DFT results

DD-r2SCANH gives AlSi2ON3 (space group P63/m) an excess of the smallest direct bandgap over the fundamental bandgap at the DD-r2SCANH level of 0.00 eV.
DD-r2SCANH with spin-orbit coupling gives defect chalcopyrite zinc gallium telluride (space group I-4, tetragonal) an excess of the smallest direct bandgap over the fundamental bandgap at the DD-r2SCANH level of 0.21 eV.
DD-r2SCANH with spin-orbit coupling predicts that BrO4ThV (space group Cmcm, orthorhombic) has an excess of the smallest direct bandgap over the fundamental bandgap at the DD-r2SCANH level of 0.02 eV.
DD-r2SCANH with spin-orbit coupling predicts that IrSeSi (space group P2_1/c, monoclinic) has an excess of the smallest direct bandgap over the fundamental bandgap at the DD-r2SCANH level of 0.14 eV.
DD-r2SCANH gives Al2Si7C7N2 (space group Pmn21) an excess of the smallest direct bandgap over the fundamental bandgap at the DD-r2SCANH level of 0.03 eV.
DD-r2SCANH with spin-orbit coupling predicts that CdGa4ON4 (space group Cmc21) has an excess of the smallest direct bandgap over the fundamental bandgap at the DD-r2SCANH level of 0.00 eV.
DD-r2SCANH with spin-orbit coupling gives Al19Fe7Ga5 (space group R-3, rhombohedral) an excess of the smallest direct bandgap over the fundamental bandgap at the DD-r2SCANH level of 0.26 eV.
DD-r2SCANH with spin-orbit coupling gives CuAlTeSe (space group I212121) an excess of the smallest direct bandgap over the fundamental bandgap at the DD-r2SCANH level of 0.00 eV.
DD-r2SCANH gives calcium metavanadate (space group C2/m, monoclinic) an excess of the smallest direct bandgap over the fundamental bandgap at the DD-r2SCANH level of 0.04 eV.
DD-r2SCANH with spin-orbit coupling predicts that Al4InN5 (space group Cmc2_1, orthorhombic) has an excess of the smallest direct bandgap over the fundamental bandgap at the DD-r2SCANH level of 0.00 eV.
DD-r2SCANH with spin-orbit coupling predicts that YAlF6 (space group Fm-3m) has an excess of the smallest direct bandgap over the fundamental bandgap at the DD-r2SCANH level of 0.00 eV.
DD-r2SCANH with spin-orbit coupling gives Ba2ZnP2 (space group Ibam) an excess of the smallest direct bandgap over the fundamental bandgap at the DD-r2SCANH level of 0.12 eV.